Task: estimate the GGA-PBE result for the v_N⁰ defect (site 2 of 2) in beta-trisilicon tetranitride (28-site supercell) (remark: doubtful).
Answer: total spin magnetic moment of the cell 0.492 μB and maximum atom-resolved spin moment 0.031 μB

Q: What does AM05 give for a (010) slab of AlIn₂Sc₂N₅ (Imm2) (4.6 Å thin film)?
A: The theoretical lowest direct bandgap is 1.275 eV.

Task: estimate the GGA-PBEsol result for Si₅C (I4̄m2).
Answer: a-axis lattice constant 3.566 angstrom and cell parameter along the c axis 15.39 angstrom

Q: What does r²SCAN give for a neutral Sb vacancy in Sr2GaSbO6 (I4/m) (40-atom cell, from the pure elements)?
A: The defect formation enthalpy ΔHf is 13.02 eV.

Task: estimate the GGA-PBEsol result for CoPtFeMn (P4mm).
Answer: magnetic moment per atom 2.11 μB/atom

Q: What does DFT-LDA give for the v_N⁰ defect (site 1 of 8) in SnGeSi₄N₈ (Pm) (28-atom supercell, referenced to the pure elements) (remark: doubtful: it includes the strain energy of another functional's geometry)?
A: The defect formation enthalpy ΔHf is 2.86 eV.

Task: estimate the DFT-LDA result for a (110) slab of ordered Hf₀.₅Ti₀.₅O₂ (Pmc2₁) (7.1 Å thin film).
Answer: ionization potential (IP) 7.87 eV

Q: What does GGA-PBE give for ordered CdS₀.₅Se₀.₅ (P3m1)?
A: The a-axis lattice constant is 4.292 angstrom and the cell parameter along the c axis is 28.01 angstrom.

Task: estimate the GGA-PBE result for the v_Pd⁰ defect in L12 SnPd₃ (32-site supercell).
Answer: theoretical energy gap between occupied and unoccupied states 0.000 eV

Q: What does rSCAN give for a film with its surfaces parallel to the (112̄0) planes of ordered Cd₀.₅Zn₀.₅ (ca. 9 Å thick, outermost cadmium exchanged for indium)?
A: The electronic DOS in a window of about ±0.2 eV centered on the Fermi energy is 0.316 states/eV per atom.

Task: estimate the GGA-PBEsol result for the (0001) surface of hexagonal La2O3 (P-3m1) (12.1 Å film).
Answer: specific surface energy 0.77 J m-2

Q: What does GGA-PBE give for the (110) surface of GeNiSi (F-43m) (7.9 Å film)?
A: The specific surface energy is 0.88 J m-2.

Q: What does revPBE+D3(BJ) give for a (112̄0) slab of zinc silicon nitride (R3̄m) (5.7 Å thin film)?
A: The CBM depth below vacuum is 3.67 eV.

Q: What does r2SCAN+D3(BJ) give for TaMo₂TiS₈ (Pmm2)?
A: The electronic DOS in a window of about ±0.4 eV centered on the Fermi energy is 0.446 states/eV per atom.

Task: estimate the GGA-PBE result for the (001) surface of MnP-type NiSi (Pnma) (8.4 Å film).
Answer: average nearest-neighbor distance 2.283 angstrom, extent of the slab's atomic coordinates along the surface normal 7.127 angstrom and smallest interatomic separation 2.260 angstrom

Q: What does GGA-PBE give for the N_O defect (next to 3 Cd and 1 Sn) in inverse spinel dicadmium stannate (Imma) (substitution level 1/16) (remark: doubtful: the moment doesn't fit the electron count, so bands are partly filled on this k-mesh)?
A: The total spin magnetic moment of the cell is 1.111 μB and the maximum atom-resolved spin moment is 0.532 μB.